| formula | space group | functional | E_f [eV/atom] |
|---|---|---|---|
| Ta8Nb8InSe6S | Cm | r2SCAN+rVV10 | -0.56 |
| CuNi3Te8 | P-3m1 | LDA | -0.20 |
| CaSiAs2 | I-42d | HSE06+D3 | -0.68 |
| Cu2MgIn2S5 | Cm | HSE06 | -0.81 |
| CsRb3InHf2ZrSbO12 | P3m1 | r²SCAN | -2.58 |
| Cr3GeC6Te2 | P-6m2 | r²SCAN | -0.09 |
| CdPdSn2O6 | Cmmm | r2SCAN+rVV10 | -1.55 |
| Li2TiN2 | P-3m1 | r²SCAN | -1.23 |
| RbYTe4 | P4/nbm | r2SCAN+rVV10 | -1.11 |
| Mn3Al2Si4 | C2 | r²SCAN | -0.21 |
| LuPd | Cmcm | r2SCAN+rVV10 | -0.94 |
| CoRuAlSi | Pmmm | r²SCAN | -0.61 |
| Sc9ThN10 | P4/m | r²SCAN | -2.07 |
| Pd5Pb3 | Pmmn | r²SCAN | -0.28 |
| In14WN16 | Pmn21 | r²SCAN | -0.11 |
| Bi5Nb2O12 | C2/m | r²SCAN | -1.80 |